DFT results

| Formula | Symmetry | System | Theory | Result |
|---|---|---|---|---|
| rhombohedral Ge7 Si2 Sn1 | R3m | +0.75% biaxial strain in the (0001) plane | PET-OMat-S (machine-learned potential) | energy relative to the unstrained structure 1.120 meV per atom; mean in-plane normal stress in the tension-positive convention 0.983 GPa |
| tetragonal Cu1 K1 Mo1 N2 | P-4m2 | -1.5% uniaxial strain along [100] | vdW-DF2 | D(E) averaged from about 0.2 eV below to about 0.2 eV above EF 0.643 states/eV per atom; energy relative to the unstrained structure 1.264 meV per atom; axial stress under uniaxial loading (tensile positive) -1.619 GPa |
| trigonal Pt1 Se2 Te2 Ti1 | P-3m1 | - | rev-vdW-DF2 | heat of formation -0.69 eV per atom |
| tetragonal N2 Nb1 Ru1 | P4/mmm | on the lattice of TaNbN2 | DFT-PBE | mean nearest-neighbour (NN) spacing 2.208 angstrom; mean bond length between the Ru site and its 6 nearest neighbours 2.209 angstrom |